Simulation summary

When BiSc3Te2 (space group I4/mmm, tetragonal) is calculated with r²SCAN, the DOS near EF (about ±0.2 eV) is 0.639 states/eV per atom.
When a Sc atom occupying an Y lattice site in Zn2ZrY (space group Fm-3m, cubic) (1/8 substitution) is calculated with r²SCAN, the a-axis lattice constant is 6.852 angstrom, the mean dopant–neighbour distance over the 8 closest atoms is 2.879 angstrom and the volume change per atom is -1.175 %.
When Cu5Ge (space group C2/m) is calculated with GGA-PBEsol, the θD^el is 328.0 K.
We ran GGA-PBEsol on a Li atom occupying a Si lattice site (site 1 of 2) in coesite (SiO2) (1/8 substitution) and found that its substitution energy E_sub is 9.97 eV.
We ran r²SCAN on neutral W on the Ta site (site 2 of 2) in ordered TaW0.5Mo0.5N2 (space group P3m1, trigonal) (32 atoms per supercell) and found that its avg. 1NN radial relaxation around the defect (+ outward, − inward) is -0.009 angstrom and its maximum atomic displacement in the host lattice is 0.081 angstrom.
We ran r²SCAN on a Hf atom occupying a Nb lattice site in NbKO3 (space group Fd-3m, cubic) (1/8 substitution) and found that its M_tot per cell is 1 Bohr magnetons and its maximum site-projected spin moment is 0.068 Bohr magnetons.
When the (110) facet of beta-Ni2P2O7 (14.9 Å thick film) is calculated with GGA-PBEsol (remark: not the ground state), the conduction band minimum below the vacuum level is 5.93 eV.
We ran HSE on the (001) facet of AlTa2 (space group I4_1/amd, tetragonal) (19.4 Å thick film) and found that its work function is 4.59 eV.
We ran PET-OMat-S (machine-learned potential) on CrIr3 (space group Pmmn) and found that its E_form is -0.21 eV atom⁻¹.
We ran r²SCAN on a Zn atom occupying an Al lattice site in AlTa2Zr3C2 (space group P3m1, trigonal) (1/4 substitution) and found that its DOS near EF (about ±0.4 eV) is 0.613 states/eV per atom.
We ran HSE on a Co atom occupying a Mg lattice site in MgCN2 (space group R-3m, rhombohedral) (1/16 substitution) (remark: doubtful: two programs disagree under PBEsol) and found that its calculated HOMO-LUMO gap is 4.050 eV, its M_tot per cell is 3 Bohr magnetons and its maximum site-projected spin moment is 2.691 Bohr magnetons.
We ran HSE on a Sr atom occupying a La lattice site in Pt2LaB (space group P3_212, trigonal) (1/9 substitution) and found that its substitution energy E_sub is 0.93 eV.
When neutral Tl on the I site (next to 1 Fr and 5 Tl) in Tl3FrI4 (space group Cmmm, orthorhombic) (32-site supercell, all Δμ = 0 relative to the elemental phases) is calculated with r²SCAN, the energy of formation is 3.62 eV.
We ran r²SCAN on the (11-20) facet of NbTiCAs (space group P-3m1, trigonal) (4.9 Å thick film) and found that its average nearest-neighbour interatomic distance is 2.220 angstrom, its z_max − z_min of the slab's atomic positions is 3.934 angstrom and its minimum interatomic distance is 2.052 angstrom.
When the neutral Pt vacancy (5-fold site) in Al4NiPt3La2 (space group P-4m2, tetragonal) (30 atoms per supercell) is calculated with r²SCAN, the DOS near EF (about ±0.4 eV) is 0.690 states/eV per atom.
We ran r²SCAN on the (101) facet of Al5Co4V (space group P4/mmm, tetragonal) (8.3 Å thick film) (remark: doubtful) and found that its work function is 4.16 eV.
When YSbS3 (space group P2_1/m, monoclinic) is calculated with HSE, the calculated smallest direct gap is 1.514 eV and the harmonic mean of the directional hole effective masses is 0.651 m_0.
When Cu3Ti4 (space group P6/mmm, hexagonal) is calculated with PET-OMAD-S (machine-learned potential), the bulk modulus is 123 GPa.
We ran rev-vdW-DF2 on BiSbSSe2 (space group Cm, monoclinic) and found that its calculated energy gap is 0.35 eV.
We ran HSE on the neutral Ir vacancy (9-fold site) in Ir3Sc5 (space group P-1, triclinic) (32 atoms per supercell) and found that its DOS near EF (about ±0.4 eV) is 0.571 states/eV per atom.
When a (101)-oriented film of AuPtCa4 (slab thickness ca. 12 Å, Miller indices {111} in the underlying cubic lattice, Y substitution at the outermost Ca positions) is calculated with HLE17, the calculated energy gap is 0.00 eV.
We ran rev-vdW-DF2 on T2-Ta5B2Si (space group I4/mcm) and found that its DOS near EF (about ±0.4 eV) is 0.348 states/eV per atom.
When Os substituting for Fe (next to 8 Fe) in Fe2Si (space group P-3m1) (1 in 24) is calculated with r²SCAN (remark: doubtful), the a-axis lattice constant is 3.973 angstrom, the lattice constant c is 4.910 angstrom, the mean dopant–neighbour distance over the 8 closest atoms is 2.518 angstrom and the volume change per atom is 5.433 %.
When the (11-20) facet of KFrCl2 (space group R-3m, rhombohedral) (4.7 Å thick film) is calculated with PBEsol+SOC, the calculated energy gap is 4.47 eV.